Computed values

According to DFT (LDA), NbTaB2 (Pmc21) has an energy of formation of -0.84 eV per atom.

According to hybrid DFT (HSE06), ScNaTe2 (R3m) has an energy of formation of -1.33 eV per atom.